C substituting for O, with F added, near the a-SiO2/a-InGaZnO4 interface, 1.7 Å into the amorphous InGaZnO4 from interface 1 by r²SCAN (remark: one site in one model; includes a wider rearrangement of the stack; an unsure charge correction; its depth differs with its charge; not checked against measurements) => binding energy (positive if bound) relative to interstitial F 5.1 Å into the amorphous InGaZnO4 (Fermi level at the VBM of amorphous InGaZnO4) 0.32 eV, binding energy (positive if bound) relative to interstitial F 5.1 Å into the amorphous InGaZnO4 (Fermi level at mid-gap of amorphous InGaZnO4) 0.32 eV, binding energy (positive if bound) relative to interstitial F 5.1 Å into the amorphous InGaZnO4 (Fermi level at the CBM of amorphous InGaZnO4) 0.32 eV